Computed values

DFT (PBEsol) run on Ca2MgNi2O6 (Amm2) (remark: doubtful: the cell and its end members may not have kept one structure) finished: ΔH_mix relative to Ca₃Ni₂O₆ (I4/mmm) and Mg₃Ni₂O₆ (I4/mmm) = 1.307 meV per atom